Calculated properties

According to PET-OMAD-S (machine-learned potential), a neutral Ar interstitial in Ca6AuAg (I4/mmm) (32-atom cell, from the pure elements) has a formation energy of 1.12 eV.
According to r2SCAN, a neutral Sb antisite on the In site (site 6 of 6) in monoclinic In₆GaP₆Sb (Cm, no. 8) (42-site supercell, all Δμ = 0 relative to the elemental phases) has a formation energy of 2.46 eV.